Simulation summary

Tl3SbS3 [R3m, #160], S_i^0, 28 atoms per supercell | DFT (r2SCAN) | theoretical maximum gap around the Fermi energy: 1.376 eV | theoretical HOMO-LUMO gap: 1.376 eV; vs observed: undoped Tl3SbS3 (R3m): band gap 1.8 eV
rock-salt SrSe [Fm-3m, #225], As_Se, on 1 of 16 sublattice sites | vdW-DF-C09 | theoretical maximum gap around the Fermi energy: 2.061 eV | theoretical HOMO-LUMO gap: 0.000 eV; vs observed: undoped SrSe (NaCl type, Fm-3m): optical gap 3.73 eV (300 K, absorption edge)
LiSr3SbO6 [R-3c] | DFT (r2SCAN) | theoretical maximum gap around the Fermi energy: 4.059 eV | theoretical HOMO-LUMO gap: 4.059 eV
α-LiAlO2 [R-3m, #166] | DFT (PBE) | theoretical maximum gap around the Fermi energy: 6.421 eV | theoretical HOMO-LUMO gap: 6.421 eV